Simulation summary

monoclinic CsFeZnP₂ (P2₁/c) | r²SCAN+rVV10 | net magnetic moment 0.0 μB/atom
monoclinic Fe₂V₂O₅F₃ (Pm) | r²SCAN+U | net magnetic moment 0.0 μB/atom
hexagonal Gd₂Mn₂I (P-6m2) | r²SCAN+rVV10 | net magnetic moment 3.0 μB/atom
tetragonal KYBe₄N₄ (P4/nbm) | r²SCAN+rVV10 | net magnetic moment 0.0 μB/atom